DFT results

Al$_3$As$_3$InSb (010) (Cm, No. 8), 4.2 Å thick film; HISS (remark: doubtful: it includes the strain energy of another functional's geometry); surface formation energy 0.59 J/m²
Sr2ZnPAs (Cmc21), (100) surface, 6.3 Å film; GAM (remark: doubtful: it includes the strain energy of another functional's geometry); surface formation energy 0.73 J/m²
MoPt3Cu2 (P4/mmm), (110) surface, 11.7 Å film; vdW-DF (remark: doubtful: it includes the strain energy of another functional's geometry); surface formation energy 1.92 J/m²
CoMgRuSi (110) (F-43m, No. 216), 6.2 Å thick film; HISS (remark: doubtful: it includes the strain energy of another functional's geometry); surface formation energy 2.13 J/m²
CuNi$_2$W (110) (P4/mmm, No. 123), 3.8 Å thick film; DFT (PBEsol); surface formation energy 2.65 J/m²
Ag$_2$Au$_5$In$_3$ (001) (C2/c, No. 15), 10.3 Å thick film; r2SCAN+SOC (remark: doubtful: it includes the strain energy of another functional's geometry); surface formation energy 0.83 J/m²
WIrCo2 (Cmcm), (010) surface, 8.9 Å film; r2SCAN+rVV10 (remark: doubtful: it includes the strain energy of another functional's geometry); surface formation energy 3.64 J/m²
NbPdSi (110) (Pnma, No. 62), 6.5 Å thick film; PET-OMAD-S (machine-learned potential); surface formation energy 2.36 J/m²
silver antimony sulfide (100) (P4mm, No. 99), 8.2 Å thick film; WC (remark: doubtful: it includes the strain energy of another functional's geometry); surface formation energy 0.25 J/m²
Mg2Sn2GeO8 (C2/m), (100) surface, 10.0 Å film; rigid-ion Morse (force field); surface formation energy 0.86 J/m²
CuHfZr$_2$ (110) (P4/mmm, No. 123), 6.7 Å thick film; MACE-MPA-0 (machine-learned potential); surface formation energy 1.61 J/m²
FeHfMnSi$_2$ (100) (I-4m2, No. 119), 7.4 Å thick film; SevenNet-l3i5 (machine-learned potential); surface formation energy 2.32 J/m²
AlAs$_3$In$_4$Sb$_2$ (11-20) (R3m, No. 160), 6.5 Å thick film; optPBE-vdW (remark: doubtful: it includes the strain energy of another functional's geometry); surface formation energy 0.50 J/m²
Be$_2$SeTe (110) (I-42d, No. 122), 11.4 Å thick film; WC (remark: doubtful: it includes the strain energy of another functional's geometry); surface formation energy 0.71 J/m²
NbW$_2$ (100) (Cmmm, No. 65), 4.8 Å thick film; DFT (PBEsol); surface formation energy 3.85 J/m²
GeHf (001) (Fm-3m, No. 225), 21.5 Å thick film; DFT (r2SCAN); surface formation energy 1.01 J/m²